| Compound | Symmetry | Case | Method | Remark | Result |
|---|---|---|---|---|---|
| silicon-rich a-SiN:H ([H] = 13 at.%, cell composition Si52N56H16) | - | reaction Si-H + HF → Si-F + H2 of one molecule with one Si-H bond, at one 1.48 Å bond picked as typical, with the attacked Si bonded to 1 H, 2 N and 1 Si, and the leaving H to 1 Si, at the transition state | r2SCAN+rVV10 | the glass is a bond-switching model | QTAIM charge of the attacked Si center 1.89 e; net atomic charge of the leaving H from Bader analysis -0.54 e; Bader charge of the molecule-derived F -0.77 e; Bader charge q(H) of the transferred atom 0.46 e |
| intermediate in the aqueous cleavage of the Ge-H bond of Ge(SiH3)F2-H (a cluster model of SiGe) by F⁻ | - | 3 further explicit waters, etchant at 1 mol/L, associative path; at this point: adduct | ωB97M-V/SMD//B3LYP-D4 | - | Ge-H WBO (bond to leaving group) 0.90; q_IAO(central Ge) 1.12 e; IAO charge q(H) of the leaving atom -0.12 e |
| bare (110) face of tungsten | - | tetrakis(tert-butoxo)hafnium adsorbed on a full inhibitor layer of bis(dimethylamino)dimethylsilane (bound by SiMe2(NMe2)2 → SiC4H12N* + C2H6N*; 1.3 per nm²), slab cell with a surface area of 1.48 nm² | transition-state theory on r2SCAN+rVV10 | not checked against measurements; with estimated vibrations | lg(k_des/s⁻¹), molecular desorption, T = 150 °C 11.2 |
| CH2C(C)O* + O* → CHC(C)O* + OH* step on the (110) surface of Mo | - | - | harmonic transition-state theory on optB88-vdW//rev-vdW-DF2 | the same calculation in rev-vdW-DF2 missed its lab check on barriers | log10 of the forward reaction rate per site in s⁻¹ at unit coverages and 200 °C -5.6; log10 of the forward reaction rate per site in s⁻¹ at unit coverages and 300 °C -2.4; log10 of the forward reaction rate per site in s⁻¹ at unit coverages and 400 °C -0.1; log10 of the site-normalized backward rate constant in s⁻¹ at unit coverages, 300 °C 8.5 |
| intermediate in the aqueous cleavage of the Si-O bond of Si(OSi(OH)3)(OH)2-OSi(OH)3 (a cluster model of SiO2) by OH⁻ | - | 3 further explicit waters, etchant at 1 mol/L, associative path; at this point: adduct | B3LYP-D4/C-PCM | - | r(Si–O_leaving) 1.693 Å |
| an isolated pair of neutral Sc and Se atoms | - | lowest electronic state found, spin-unrestricted | scalar-relativistic ωB97M-V | unlike r2SCAN's | number of spin-up minus spin-down electrons with the atoms 1.2 Å apart 1; number of spin-up minus spin-down electrons with the atoms 1.3 Å apart 1; number of spin-up minus spin-down electrons with the atoms 1.4 Å apart 1 |
| a-InGaZnO (In:Ga:Zn = 1:3:6) | - | Zn atom (bonded to 5 O; 3.81 Å from the defect) at an O vacancy holding one H (charge +1; as H on metal; the missing O was bonded to 1 In, 1 Ga and 2 Zn; nearest metals Ga at 1.9 Å, Zn at 2.0 Å, Zn at 2.4 Å, In at 2.8 Å and Zn at 3.6 Å) | DFT (r2SCAN) | not checked against measurements; a learned potential made the glass; without the cell's charged background, about 0.2 eV higher per unit of positive charge; with the core hole its sign may differ | Zn 1s binding energy shift without final-state effects, relative to the Zn average in the defect-free film -0.07 eV; change in the atom's initial-state Zn 1s binding energy on introducing the defect 0.02 eV |
| gas-phase dissociative ionization e⁻ + ZrMeCl → ZrCl⁺ + CH3 + 2 e⁻ | - | - | B2GP-PLYP-D3(BJ)//ωB97X-D3(BJ) | not checked against measurements; a ground state's spin is unsure | reaction threshold energy from thermochemistry at 0 K 9.59 eV |
| cubic Al2Lu | Fd-3m, #227 | randomly distributed Al vacancies, 9% of Al sites, equivalent to 5.9 per 100 total lattice sites, no thermal vibrations, isotropic average | r2SCAN + Kubo-Greenwood on PBEsol geometries | not checked against measurements | ρ_0 82.3 uOhm cm; concentration-normalised residual resistivity of the defects 14 μΩ cm per % of sites |
| a-InGaZnO4 model prepared by cooling at 3 K/ps | - | O atom (bonded to 3 In and 1 Ga; 2.38 Å from the defect) at interstitial H (charge +1; as a hydroxyl; nearest metals Zn at 2.4 Å, In at 2.6 Å, In at 2.7 Å, In at 2.8 Å and In at 2.8 Å) | LAK on r2SCAN geometries | such values missed their lab check; a learned potential made the glass | ¹⁷O QCC (C_Q) -3.44 MHz |
| Zn in place of one Ni atom 1.7 Å below the Ni/Si-terminated NiSi(111) surface | - | axes b < a < c | r2SCAN+rVV10 on rescaled rev-vdW-DF2 geometries | the same calculation in rev-vdW-DF2 missed its lab check on pure metals; metastable, as the impurity lies lower away from the site | E_f(Zn_Ni) vs. solid Zn and FM bulk Ni 1.74 eV; energy of segregation from the corresponding site 4.0 Å deep to this site (negative if favorable) -0.35 eV |
| silicon oxycarbide (amorphous, 9 at% C, 0 at% H, model formula Si42C10O64) | - | one Ne atom, saddle-point configuration at one model cell's migration bottleneck, inside a ring containing 14 Si, 1 C and 13 O, centre 2.97 Å from the nearest atom of the guest-free glass, minimum guest–host distance 2.97 Å (Ne–O) | r2SCAN+rVV10 | the glass is a bond-switching model; the top is approximate, as no saddle converged | Bader atomic charge Q(Ne) -0.01 e; largest atomic displacement u_max (glass atoms only) 0.04 Å; ΔE_strain of the amorphous host 0.00 eV |